Calculations on the NiAl film grown by thermal ALD from successive NiCl$_2$, Al(CH$_3$)$_3$ and H$_2$ exposures, in that order, on Al/Ni-terminated NiAl(110) (doses: 10 Pa for 2 s then 100 Pa for 10 s then 100 Pa for 10 s, with 5 s purges) with a mean-field microkinetic model on r2SCAN+rVV10//rev-vdW-DF2 (worse than guessing on published processes) (remark: this model missed its lab check; growth from the precursor alone may be false; the window has gaps; a dose's limit may be the assumed depth at some temperatures) yield an onset temperature of the ALD window in a scan from 50 to 400 °C of 250 °C and an upper temperature limit of the ALD window (scanned from 50 to 400 °C) of 375 °C. Calculations on Fe on In's site in zinc-blende InP (F-43m) with r2SCAN+rVV10 with HSE06 band edges (remark: this method missed its lab check) yield an upper limit of the stable charge-state range of 0.00 e and a lower limit of the stable charge states of -1 e.